Simulation summary

Ga dangling bond (backed by two As and one O) with Si in place of the Ga near the interface of Al2O3 on cation-terminated In0.5Ga0.5As(001), 0.3 Å into the In0.5Ga0.5As from interface 2, the lower cation-terminated (001) face of In0.5Ga0.5As against Al2O3 | HISS (remark: one site in one model; the same calculation in HSE06 missed its lab check) | transition level above valence band of In0.5Ga0.5As (+2/+1): 0.32 eV